Within RPBE//rev-vdW-DF2, decomposition of adsorbed Al(CH$_{3}$)$_{3}$ to adsorbed Al(CH$_{3}$)$_{2}$ and adsorbed CH$_{3}$ on Mo(321) with 6.3 preadsorbed Br atoms per nm² (1.11 nm² cell) (remark: the clean surface's value is doubtful) is found to have a ΔE$_{TS}$ relative to the clean surface (gas-phase reference for both) of 2.59 eV.

An In atom (bonded to 5 O and 1 H; to 6 O without the defect; 2.27 Å from the defect) at an O vacancy holding one H (charge -1; as H on metal; the missing O was bonded to 1 In and 3 Zn; nearest metals Zn at 1.9 Å, Zn at 2.0 Å, Zn at 2.1 Å, In at 2.6 Å and Zn at 3.1 Å) in amorphous In-Zn-O with In:Zn = 1:5 was studied in HSE06 on r²SCAN geometries (remark: such values missed their lab check, which had only other elements; a learned potential made the glass; metals trap two of the electrons, and in HSE06 such forms are almost never as stable as charge +1), where its ¹¹⁵In NQCC (C_Q) equals 233 MHz.